First-principles data

Q: What does DFT-HSE06 give for V_N near the Al0.5Ga0.5N/GaN(0001) interface, with the Al0.5Ga0.5N pseudomorphic (interface 1: Ga-polar GaN(0001) in contact with Al0.5Ga0.5N, site 1.0 Å into Al0.5Ga0.5N with 1 Al and 3 Ga neighbours) (remark: one site in one model; this method missed its lab check)?
A: The trap energy E_T − E_V for the +1/0 transition, with respect to the Al0.5Ga0.5N valence band is 3.49 eV and the energy from the +1/0 defect transition level up to the Al0.5Ga0.5N CBM is 0.66 eV.